Calculated properties

| crystal | space group | theory | distance to the next valence band [eV] |
|---|---|---|---|
| monoclinic UKO₃I | No. 11 | DFT (r2SCAN) | 0.00 |
| CsRb2AlAs2 | Ibam | r²SCAN+rVV10 | 0.25 |
| RbBiGeS4 | P21/c | r²SCAN+rVV10 | 0.00 |
| FrAgMgS2 | Cmme | r²SCAN+rVV10 | 0.62 |
| triclinic C₁₃H₁₃AgN₄O₃S | No. 2 | r²SCAN+rVV10 | 0.14 |
| tetragonal ordered Cs₂Te₀.₈Se₀.₂ | No. 87 | r²SCAN+rVV10 | 0.00 |
| Cs3AcSb2O8 | P-3m1 | DFT (r2SCAN) | 0.00 |
| orthorhombic C₂H₈N₆O₂ | No. 33 | r²SCAN+rVV10 | 0.00 |
| monoclinic sodium molybdenum sulfide (Na₂MoS₄) | No. 11 | r²SCAN+rVV10 | 0.06 |
| monoclinic thallium holmium scandium selenide (Tl₃HoSc₂Se₆) | No. 12 | r²SCAN+rVV10 | 0.97 |
| monoclinic bismuth pyrotitanate | No. 12 | DFT (r2SCAN) | 0.69 |
| orthorhombic KHSiO₃ | No. 64 | DFT (r2SCAN) | 0.00 |
| cubic inverse perovskite Ca₃SiO | - | DFT (r2SCAN) | 0.00 |
| anduoite (ruthenium diarsenide) | - | DFT (r2SCAN) | 0.00 |
| orthorhombic C₃H₂F₃N | No. 19 | r²SCAN+rVV10 | 0.00 |
| C11H16ClNO2 | P-1 | r²SCAN+rVV10 | 0.01 |
| orthorhombic sodium chromium nitride (Na₃CrN₃) | No. 36 | DFT (r2SCAN) | 0.00 |
| CsLiPb2Br6 | R3 | r²SCAN+rVV10 | 0.88 |
| Cs4ZnSb2 | R-3m | r²SCAN+rVV10 | 0.19 |
| C20H13BrO2S | P-1 | r²SCAN+rVV10 | 0.15 |
| cubic Sr₃NF₃ | No. 221 | DFT (r2SCAN) | 0.00 |
| triclinic K₃TcO₂C₄N₄ | No. 2 | DFT (r2SCAN) | 0.81 |
| monoclinic lithium neodymium terbium selenide (Li₃NdTb₂Se₆) | No. 12 | DFT (r2SCAN) | 0.09 |
| orthorhombic LaGaO3 | Pnma | DFT (r2SCAN) | 0.00 |